{"compound": "triclinic MnGa3Nb11WO36", "space_group": "P1", "method": "HSE06 hybrid DFT", "theoretical E_g [eV]": 2.97}
{"compound": "Rb2BaO2", "space_group": "P-3m1", "method": "r2SCAN+rVV10", "compression modulus [GPa]": 23}
{"compound": "rhombohedral GeTaF9", "space_group": "R-3", "method": "r2SCAN+D4", "magnetization M [μ_B/atom]": 0.00}
{"compound": "orthorhombic Ba2BiInSeS4", "space_group": "Cmc2_1", "system": "(010) surface", "method": "r2SCAN+rVV10", "ionization potential (IP) [eV]": 5.89}